Computed values

r2SCAN run on FeMoRh₁₄ in P4/mmm, No. 123, Ni_Rh (site 2 of 5), substitution level 1/28 finished: electronic density of states near the Fermi level (within about 0.4 eV) = 1.082 states/eV per atom, spin polarisation of the electronic states near the Fermi level = -2.62 %, net spin magnetization integrated over the cell = 8.813 μB, largest local spin magnetic moment μ_spin = 3.409 μB
r2SCAN run on AgBa₂CoN in P4/mmm, No. 123, Cl_N, substitution level 1/6 finished: electronic density of states near the Fermi level (within about 0.4 eV) = 0.490 states/eV per atom
r2SCAN run on Au6Ag2Ge in Cmmm, neutral Au-on-Ag antisite, 27-atom cell (remark: doubtful: the cells may differ in a second way, such as a distortion that only some of them made, so their differences needn't come from the stated change) finished: electronic density of states near the Fermi level (within about 0.4 eV) = 0.284 states/eV per atom
r2SCAN run on Hf₂Pt₉Zn in P4/mmm, No. 123, Ti_Hf, substitution level 1/8 finished: electronic density of states near the Fermi level (within about 0.4 eV) = 0.497 states/eV per atom
r2SCAN run on Ga7AlN5As3 in Cm finished: electronic density of states near the Fermi level (within about 0.4 eV) = 0.076 states/eV per atom
r2SCAN+rVV10 run on AlPt₂ in Pnma, No. 62 finished: electronic density of states near the Fermi level (within about 0.4 eV) = 0.343 states/eV per atom
HSE06 run on omega-phase titanium, Si_Ti (11-fold site), substitution level 1/36 finished: electronic density of states near the Fermi level (within about 0.4 eV) = 0.624 states/eV per atom
r2SCAN run on LaSbSn₂ in P4/mmm, No. 123, Cd_Sb, substitution level 1/8 finished: electronic density of states near the Fermi level (within about 0.4 eV) = 0.561 states/eV per atom
HISS run on Au₂CrPd₃ in P2/m, No. 10, Ag_Pd (next to 6 Au, 2 Cr and 4 Pd), substitution level 1/12 finished: electronic density of states near the Fermi level (within about 0.4 eV) = 0.216 states/eV per atom, net spin magnetization integrated over the cell = 0.000 μB, largest local spin magnetic moment μ_spin = 3.703 μB
HSE06+D3(BJ) run on HfTaTe₆Zr in Cm, No. 8 finished: electronic density of states near the Fermi level (within about 0.4 eV) = 0.355 states/eV per atom, energy relative to the composition-weighted average of Hf₂TaTe₆ and Zr₂TaTe₆ in their C2/m forms = -0.223 meV per atom
PBEsol run on Co₇Cu in R3̄m, No. 166, Fe_Co (site 4 of 4), 14.3% Fe doping finished: electronic density of states near the Fermi level (within about 0.4 eV) = 1.069 states/eV per atom, spin polarisation of the electronic states near the Fermi level = -52.64 %, net spin magnetization integrated over the cell = 11.84 μB, largest local spin magnetic moment μ_spin = 2.227 μB
HISS run on La₃Pt₂Si₄ in C2/m, No. 12, neutral V_La (site 1 of 2), calculated in a cell of 27 atoms finished: electronic density of states near the Fermi level (within about 0.4 eV) = 0.413 states/eV per atom
MS-B86bl run on Mo₃S₆Se₂Sn in P3m1, No. 156 finished: electronic density of states near the Fermi level (within about 0.4 eV) = 0.060 states/eV per atom
LDA run on PtSn₂Ti₆ in P6̄2m, No. 189 finished: electronic density of states near the Fermi level (within about 0.4 eV) = 1.101 states/eV per atom
HSE06 run on MnPd₃ in P6₃/mmc, No. 194 finished: electronic density of states near the Fermi level (within about 0.4 eV) = 0.480 states/eV per atom, spin polarisation of the electronic states near the Fermi level = -49.75 %, largest local spin magnetic moment μ_spin = 4.469 μB; vs experiment: MnPd3 (long-period Cu3Au-type superlattice, I4/mmm): ordered moment 4.1 μB (powder, for Mn, neutron diffraction)
PBEsol run on CuPbSm in Cmc2₁, No. 36 finished: electronic density of states near the Fermi level (within about 0.4 eV) = 2.843 states/eV per atom, spin polarisation of the electronic states near the Fermi level = 79.85 %, largest local spin magnetic moment μ_spin = 5.376 μB
PBEsol run on Al₄C₅Zr₂ in C2/m, No. 12, Se_C (next to 6 Zr), substitution level 1/15 (remark: doubtful: it relaxed to a cell whose proportions differ from the given one's by over 8%) finished: electronic density of states near the Fermi level (within about 0.4 eV) = 0.169 states/eV per atom
r2SCAN run on BiGa₅Sr₅ in P6̄m2, No. 187, neutral V_Sr (5-fold site), calculated in a cell of 33 atoms finished: electronic density of states near the Fermi level (within about 0.4 eV) = 0.316 states/eV per atom
LDA run on Ni5Ga6 in C2/m finished: electronic density of states near the Fermi level (within about 0.4 eV) = 0.423 states/eV per atom
r2SCAN+SOC run on In₃Pt₁₂Zr in P4/mmm, No. 123, Cd_In (site 2 of 2), substitution level 1/6 finished: electronic density of states near the Fermi level (within about 0.4 eV) = 0.599 states/eV per atom
rVV10 run on Hf₃STe₅ in P3m1, No. 156, As_Te (site 5 of 5), substitution level 1/20 finished: electronic density of states near the Fermi level (within about 0.4 eV) = 0.248 states/eV per atom
r2SCAN run on In₄LaScY₂ in R3̄m, No. 166 finished: electronic density of states near the Fermi level (within about 0.4 eV) = 0.641 states/eV per atom
rVV10 run on AsCuPd₂ in Fm3̄m, No. 225 finished: electronic density of states near the Fermi level (within about 0.4 eV) = 0.451 states/eV per atom
r2SCAN run on Ba₂Ga₄MgZn₃ in P4̄m2, No. 115 finished: electronic density of states near the Fermi level (within about 0.4 eV) = 0.486 states/eV per atom
LDA run on MoNb₂S₈Ta in P6̄m2, No. 187 finished: electronic density of states near the Fermi level (within about 0.4 eV) = 0.537 states/eV per atom, largest local spin magnetic moment μ_spin = 0.000 μB
HSE06 run on FeSn₂Zr₆ in P6̄2m, No. 189, neutral Snᵢ, calculated in a cell of 27 atoms finished: electronic density of states near the Fermi level (within about 0.4 eV) = 0.614 states/eV per atom
r2SCAN run on Ir₃Ni₄PtSi₈ in Pm, No. 6 finished: electronic density of states near the Fermi level (within about 0.4 eV) = 0.230 states/eV per atom
r2SCAN+rVV10 run on Al₄CuLa₂Pd₃ in P4̄m2, No. 115, Ni_Pd (4-fold site), substitution level 1/12 finished: electronic density of states near the Fermi level (within about 0.4 eV) = 0.675 states/eV per atom
HSE03 run on PdPt₂V in P4/mmm, No. 123, neutral Nᵢ, calculated in a cell of 32 atoms finished: electronic density of states near the Fermi level (within about 0.4 eV) = 0.512 states/eV per atom, spin polarisation of the electronic states near the Fermi level = 25.12 %, net spin magnetization integrated over the cell = 13.67 μB, largest local spin magnetic moment μ_spin = 1.891 μB
HSE06 run on InLa₂MgN in P4/mmm, No. 123 finished: electronic density of states near the Fermi level (within about 0.4 eV) = 0.244 states/eV per atom
optB88-vdW run on Hf₄Se₇Te in P3m1, No. 156, neutral Teᵢ, calculated in a cell of 36 atoms finished: electronic density of states near the Fermi level (within about 0.4 eV) = 0.164 states/eV per atom
HSE12 run on Ti3Sn in Pm-3m, Pb substituting for Ti, 1 in 24 finished: electronic density of states near the Fermi level (within about 0.4 eV) = 0.732 states/eV per atom